{"compound": "LaLuCu₂O₆", "space_group": "R32, #155", "system": "under 4 GPa pressure", "method": "r2SCAN-L", "computed band-gap energy [eV]": 0.00}
{"compound": "Ba₃CaAg₄Se₂Te₂F₄", "space_group": "I4mm, #107", "system": "under biaxial strain of +2.4% in the (001) plane, other dimensions fixed", "method": "SCAN+rVV10", "computed direct band gap [eV]": 1.353}
{"compound": "RbKZnTe", "space_group": "F-43m", "method": "PBEsol", "volume per atom [A^3/atom]": 35.2}
{"compound": "Mg₂Hg₂ZnTe₅", "space_group": "R3m, #160", "method": "HSE06", "N(E) within ~0.2 eV of EF [states/eV per atom]": 0.339}
{"compound": "PbGeSi₄N₈", "space_group": "I4̄, #82", "system": "under +3% shear between [100] and [001]", "method": "MACE-MPA-0 (machine-learned potential)", "elastic strain energy [meV per atom]": 3.583, "shearing stress [GPa]": 3.393}
{"compound": "AgAuZnSiTe4", "space_group": "I-4", "method": "PBEsol", "Voigt–Reuss–Hill shear modulus [GPa]": 17.22, "Hill-averaged Young's modulus [GPa]": 46.65, "C11 [GPa]": 66.83, "C12 [GPa]": 44.02, "C13 [GPa]": 47.37, "C33 [GPa]": 69.98}
{"compound": "CaTcF₆", "space_group": "R3̄, #148", "method": "HLE17", "remark": "doubtful: the average over energy may be far from the value at the Fermi level itself, and can even change the other way", "N(E) within ~0.2 eV of EF [states/eV per atom]": 2.014}
{"compound": "Y₂Sc₂InN₅", "space_group": "C2/m, #12", "method": "SCAN+rVV10", "absorption edge at α = 10 μm⁻¹ [eV]": 2.334, "reflectance (589 nm) [%]": 30.01, "refractive index at a wavelength of 589 nm": 3.408, "imaginary part of the refractive index at 589 nm": 0.214, "refractive index at a wavelength of 193 nm": 2.444, "imaginary part of the refractive index at 193 nm": 1.600}
{"compound": "CdTeO₄", "space_group": "Pmn2₁, #31", "method": "PBE0@PBE", "computed band-gap energy [eV]": 3.55}
{"compound": "PtMoO4", "space_group": "Pnc2", "method": "PBEsol+DMFT", "largest paramagnetic-state d-shell local moment at long times [μB]": 0.118, "largest instantaneous d-shell magnetic moment [μB]": 1.604, "mass enhancement m*/m": 1.114}
{"compound": "Co₆SiSb", "space_group": "P4/mmm, #123", "system": "-0.75% uniaxial strain parallel to [001]", "method": "PBEsol", "volume per atom [A^3/atom]": 11.1}
{"compound": "ScSiIO₆", "space_group": "P312, #149", "method": "MACE-MPA-0 (machine-learned potential)", "lowest zone-center optical phonon frequency (negative if imaginary) [cm^-1]": -121.2}
{"compound": "TiTaMoIr", "space_group": "F4̄3m, #216", "method": "r2SCAN", "bulk modulus K [GPa]": 248}
{"compound": "Ti₂CoPd", "space_group": "P4/mmm, #123", "method": "optB88-vdW", "volume per atom [A^3/atom]": 14.2}
{"compound": "IrCoNi₄Al₆", "space_group": "I4mm, #107", "method": "OFR2", "N(E) within ~0.4 eV of EF [states/eV per atom]": 0.489}
{"compound": "AlCuS₂", "space_group": "R3̄m, #166", "system": "at the lattice parameters of ScCuS₂", "method": "r2SCAN", "orientationally averaged effective hole mass (harmonic average) [mₑ]": 0.916, "expt.": "unstrained AlCuS2 (I-42d): hole mass = 1.1 m_e (single crystal, heavy holes, topmost valence band V1, from exciton translation mass 1.0-1.3, exciton reflectivity analysis)"}
{"compound": "Fe₄PtPdNi₂", "space_group": "Cmmm, #65", "system": "under 10 GPa pressure", "method": "PBEsol", "length of lattice vector a [Å]": 5.126, "lattice constant b [Å]": 10.17, "c [Å]": 3.558, "volumetric mass density [g/cm^3]": 11.51, "mean nearest-neighbour (NN) spacing [Å]": 2.441, "shortest Pt–neighbor distance in the first coordination shell [Å]": 2.543}
{"compound": "C₇H₈N₄Te", "space_group": "P2₁, #4", "method": "r2SCAN+D3(BJ)", "volumetric mass density [g/cm^3]": 2.080, "mean nearest-neighbour (NN) spacing [Å]": 1.208, "length of lattice vector a [Å]": 4.376, "lattice constant b [Å]": 5.767, "c [Å]": 17.45, "β angle of the conventional unit cell [deg]": 90.03}
{"compound": "NaHSe", "space_group": "P2₁/m, #11", "system": "under +2.25% shear between [001] and [010]", "method": "HISS", "computed direct band gap [eV]": 3.995, "orientationally averaged effective hole mass (harmonic average) [mₑ]": 0.708, "elastic strain energy [meV per atom]": 0.189, "shearing stress [GPa]": 0.139}
{"compound": "TiTaFeCo", "space_group": "F4̄3m, #216", "method": "MACE-MPA-0 (machine-learned potential)", "bulk modulus K [GPa]": 182}
{"compound": "Ba₂ZrHfO₆", "space_group": "P4/mmm, #123", "method": "PBEsol", "ΔEf [eV atom⁻¹]": -3.47}
{"compound": "Co₂WAl₃", "space_group": "P4̄m2, #115", "method": "PBEsol", "lowest zone-center optical phonon frequency (negative if imaginary) [cm^-1]": 152.5}
{"compound": "LaYCu₂O₄", "space_group": "P3̄m1, #164", "method": "PBEsol", "computed band-gap energy [eV]": 2.51}
{"compound": "Ba₄TaNbO₉", "space_group": "P3c1, #158", "method": "r2SCAN", "volume per atom [A^3/atom]": 17.3}